Calculated properties

substitutional fluorine impurity (F_O) in an amorphous oxide of In and Zn in the atomic ratio 5:1, O site originally coordinated by two Zn at 1.97 and 2.01 Å and two In at 2.16 and 2.18 Å / r2SCAN (remark: a learned potential made the glass; not checked against measurements; one site in one model; in a larger cell the conduction band may take its electrons) / transition level ε(+1/−1) measured down from the CBM: -1.47 eV
Si(110) with a monolayer of H in on-top sites (one per top-layer Si), recoil ejection of H from the surface, outermost H coordinated to 1 Si of the surface, kicked straight out along the normal, lateral cell area 1.25 nm², 0 K / r²SCAN+rVV10 on r²SCAN geometries (remark: the same calculation in r2SCAN missed its lab check on differences between elements' cohesive energies) / energy to remove a neutral H atom to infinity without relaxation: 3.50 eV
quartz (O2Si) [No. 154], carbon substitutional on silicon adjacent to a nitrogen substitutional on oxygen, charge 0, spin 1/2, about C1 symmetry, nucleus: Si with 4 O at 1.61 to 1.64 Å, 3.62 Å from the atom with the most spin / HSE06 (remark: the isotropic part lacks core polarization) / smallest-magnitude principal value of the ²⁹Si hyperfine tensor: -1.79 MHz / ²⁹Si principal hyperfine coupling constant (intermediate in magnitude): -2.10 MHz / ²⁹Si A-tensor eigenvalue of greatest magnitude: -4.11 MHz
tetragonal (P42/nmc) ZrO2 with Al on 12.5% of the cation sites and compensating vacancies on 3.12% of the O sites, with the dopants filling adjacent cation planes in turn, normal to the polar phase's a axis, σ = 0, Zr28Al4O62 supercell / HSE06 (remark: the same calculation in r2SCAN+rVV10 missed its lab check; the tetragonal cell is distorted, and is tetragonal only on average) / mean static k value at fixed strain: 36.0 / minimum principal value of the static relative permittivity tensor at fixed strain: 18.4 / ε2^S (static, ε1^S ≤ ε2^S ≤ ε3^S, principal values): 39.0 / highest principal static k value at fixed strain: 50.6
monoclinic AlAu [No. 11], aluminum on the gold site, the 2e Au site whose nearest neighbor is Al at 2.61 Å, cell with β = 92° / r2SCAN / point-defect relaxation volume from a 240-site supercell calculation: 1.0 Å3 / minimum interatomic distance between the defect atom and Au: 2.73 Å / distance of the Al defect atom from the centre of its site: 0.23 Å / Bader charge on the Al point-defect atom: 0.70 e
gaseous NiHF, name: fluorohydridonickel / ωB97M-V//ωB97X-D3(BJ) / ΔE for anion relaxation from the neutral equilibrium structure: -0.13 eV
gas-phase dissociative electron attachment e⁻ + Al(SiMe3)Cl → AlCl⁻ + SiMe3 / ωB97M-V//ωB97X-D3(BJ) (remark: not checked against measurements) / 0 K thermochemical threshold energy: 0.94 eV
gaseous GaBr2I, name: dibromoiodogallium / r²SCAN-D4//ωB97X-D3(BJ) (remark: this method's mean absolute error is over its lab check's limit) / vertical ionization potential: 9.67 eV
the gas-phase dissociative electron attachment e⁻ + GaMeI → GaI⁻ + CH3 / r²SCAN-D4//ωB97X-D3(BJ) (remark: not checked against measurements) / 0 K thermochemical threshold energy: 0.34 eV
lutetium-doped wurtzite GaN (33.3% of cation sites), (0001) growth plane, +1% biaxial strain, disorder represented by a single quasi-random Ga32Lu16N48 supercell / PBEsol (remark: not checked against measurements) / unit-cell parameter a: 3.393 Å / cell parameter c: 5.208 Å
gas-phase dissociation TeMe(SH)⁻ → TeMe⁻ + SH / ωB97M-V//ωB97X-D3(BJ) (remark: not checked against measurements) / energy change on dissociation at 0 K: 1.37 eV
α-Ti [P63/mmc], Al on Ti's site / PBEsol (remark: this method missed its lab check) / relaxation volume ΔV_rel: -1.9 Å3 / strain derivative of the formation energy under tensile biaxial strain in the (001) plane: 27 meV/% / strain derivative of the defect formation energy under uniaxial tension along [100]: 8 meV/%
the Al vacancy on Al/Cu-terminated C2/m CuAl(001), ideal cut, lowest-energy termination, cell with β = 125° / r2SCAN (remark: this method missed its lab check on pure metals' adatoms; its lowest form is Cu vacancy plus Cu on Al's site) / hopping barrier along [0-10]: 0.99 eV / Q∥ (E_f + Em) for diffusion parallel to [0-10], stoichiometric crystal at 300 °C: 1.93 eV / energy of the saddle point for diffusion in the [0-10] direction with respect to the unreconstructed defect: 0.77 eV
the gas-phase protolysis PtCl2(CO)2 + HI → PtClI(CO)2 + HCl / ωB97X-D3(BJ) / activation entropy ΔS‡ at 298 K and 1 bar for the singlet pathway from isolated reactants: -139.7 J/(mol K) / ZPE correction to the singlet barrier height measured from the isolated reactants: -3.2 kJ mol⁻¹
epsilon-H2Zr, r2SCAN-optimized geometry / r²SCAN + SOC + Boltzmann transport with a constant relaxation time (remark: the same calculation in r2SCAN missed its lab check on Hall coefficients for a constant mean free path) / normal Hall coefficient at 295 K (low field along a, negative for n-type conduction): -4.65 ×10⁻¹⁰ m³/C / low-field ordinary Hall coeff. (295 K, B ∥ c, n-type negative): -12.7 ×10⁻¹⁰ m³/C / ordinary ⟨RH⟩ (295 K, B → 0, orientation average): -7.33 ×10⁻¹⁰ m³/C
Ti in place of one Ru atom 1.3 Å below the Al-terminated RuAl(100) surface / r²SCAN+rVV10 on rescaled rev-vdW-DF2 geometries (remark: the same calculation in rev-vdW-DF2 missed its lab check on pure metals) / substitution energy E_sub (Ti on the Ru site, elemental solid reference states): 0.71 eV / solute segregation energy (zero at the corresponding site 4.3 Å deep, negative where this site is more stable): 0.87 eV
a free-standing (100) film of 6 cation layers cut from brookite (Pbca) TiO2, indexed on a 9.2 × 5.4 × 5.1 Å cell, with 4 H2O taken up on each face per 28 Å² cell / one-shot HSE06 on r²SCAN+rVV10 orbitals and geometries (remark: not checked against measurements; some molecules are loosely bound and turn easily; sensitive to the arrangement of H; one-shot gaps come out too wide in this compound; the k-mesh can miss a band edge) / depth of the conduction band minimum below the vacuum level, averaged over both faces: 3.15 eV / computed band gap Eg (counting any surface states): 4.25 eV
the reaction CHCHCHCHC* → CHCCHCHC* + H* on Al-terminated θ-CuAl2(001) / RPBE//rev-vdW-DF2 / intrinsic activation energy of the surface step, from the adsorbed reactant: 0.68 eV
the gas-phase dissociation AlH2(OSiMe3)⁺ → AlH(OSiMe3)⁺ (rearranged) + H / ωB97M-V//ωB97X-D3(BJ) (remark: not checked against measurements) / energy change on dissociation at 0 K: 0.83 eV
gas-phase dissociative electron attachment e⁻ + AlMe(NEt2) → AlMe + NEt2⁻ / r²SCAN-D4//ωB97X-D3(BJ) (remark: not checked against measurements) / 0 K thermochemical threshold energy: 1.84 eV
bixbyite In2O3 [No. 206], copper substitutional on indium, charge 0, spin 1, on the In site with 6 O at a mean 2.18 Å, about S6 symmetry, nucleus: In with 6 O at 2.18 to 2.19 Å, 5.07 Å from the atom with the most spin, mean of 6 alike / PBEsol on HSE06 geometries / ¹¹⁵In nuclear quadrupole coupling constant: 149 MHz / spin density integrated over the atom's Voronoi cell: 0.000 electrons
the aqueous cleavage of the B-O bond of B(OH)F-OSi(OH)3 (a cluster model of borosilicate glass) by F⁻, 3 further explicit waters, etchant at 1 mol/L, associative path / LC-ωPBE-D3(BJ)/SMD//B3LYP-D4 (remark: this method missed its lab check) / G(reactant complex) − G(separated reactants) at 25 °C: -3.3 kJ mol⁻¹ / first transition-state free energy referenced to the reactants at infinite separation (boron–fluorine bond formation, 25 °C): 18.0 kJ mol⁻¹ / Gibbs free energy change for forming the intermediate adduct from the separated reactants at 25 °C: -27.8 kJ mol⁻¹ / Gibbs energy ΔG of the post-reactive complex relative to the reactants at infinite separation (25 °C): -19.7 kJ mol⁻¹
β-N4Si3, yttrium substitutional on silicon, charge -1, atom: N with 2 Si at 1.65 Å and 1 Y at 2.10 Å, 2.1 Å from the defect / HSE06 ΔSCF on r²SCAN geometries (remark: such values missed their lab check) / ΔEB(N 1s) relative to the same site in the perfect lattice: -2.11 eV / N 1s core-level binding energy shift relative to the average over N sites in the perfect crystal: -2.01 eV
bare Mo(110), surface Mo atom (bonded to 10 Mo, and to 2 C of the adsorbate; level with the adsorbate-free surface's top heavy atom) beside the adsorbed product of the step W(CO)6 → W(CO)5* + CO*, coverage 0.89 per nm² / RPBE ΔSCF on r²SCAN+rVV10 geometries (remark: its lab check passed, but had no case like this; the product may have lower forms) / BE(Mo 3d5/2) relative to the Fermi edge with single-line experimental calibration: 227.58 eV / Mo 3d5/2 chemical shift referenced to the substrate's own Mo 3d5/2 line: -0.32 eV